Compound & Case & Functional & Remark & Result \\
\hline
monoclinic ZrO$_{2}$($\bar{1}$11), hydroxylated (4.5 bridging OH per nm²) & reaction Mo(C6H6)2 → Mo(C6H6)* + C6H6, 1.33 nm² supercell, gas pressure 10 Pa & transition-state theory on optB88-vdW//r2SCAN+rVV10 & r2SCAN+rVV10 missed its lab check on sticking probabilities; a lower path may exist; a structure isn't fully relaxed; from a constrained structure, not a true saddle; with estimated vibrations & lg of the reactive collision probability at the surface at 250 °C -17.0 \\
the gas-phase silylation Mo((CH3)3CN)2(N(CH3)2)2 + SiH4 → Mo((CH3)3CN)2(N(CH3)2)(SiH3) + HN(CH3)2 & - & transition-state theory with Eckart tunneling on ωB97M-V//ωB97X-D3(BJ) & not checked against measurements & log10 per-collision reaction probability (HPL, 100 °C) -22.9; log10 per-collision reaction probability (HPL, 200 °C) -19.1; log10 per-collision reaction probability (HPL, 300 °C) -16.5; log10 per-collision reaction probability (HPL, 400 °C) -14.7 \\
clean tungsten (110) surface & reaction MoOCl4 → MoOCl3* + Cl* at a full inhibitor layer of bis(dimethylamino)dimethylsilane (bound by SiMe2(NMe2)2 → SiC4H12N* + C2H6N*; 1.3 per nm²), less one molecule per cell,, 1.48 nm² supercell, gas pressure 10 Pa & transition-state theory on r2SCAN+rVV10 & not checked against measurements; an upper limit; with estimated vibrations & lg of the reactive collision probability at the surface at 400 °C 0.0 \\
bare TiN(100) & reaction [C2H3O2]* + Mo(C6H6)2 → [C2H3O2]Mo(C6H6)* + C6H6 at a full inhibitor layer of acetic acid (bound by AcOH → C2H3O2* + ½ H2; 5.6 per nm²), 1.78 nm² cell, gas at 10 Pa & transition-state theory on optB88-vdW//r2SCAN+rVV10 & not checked against measurements; a structure isn't fully relaxed; from a constrained structure, not a true saddle; with estimated vibrations & lg of the reactive collision probability at the surface at 250 °C -32.7 \\